We ran r2SCAN+rVV10 on a surface Zr atom (bonded to 8 O; 1.9 Å below the adsorbate-free surface's top heavy atom) beside intact adsorbed BF3 on hydroxylated monoclinic ZrO2(-111), with 4.5 bridging OH per nm² (coverage 0.75 per nm²) (remark: a bond of the surface opens) and found that its shortest Zr–O bond length is 2.07 Å and its largest bonded Zr–O distance is 2.34 Å.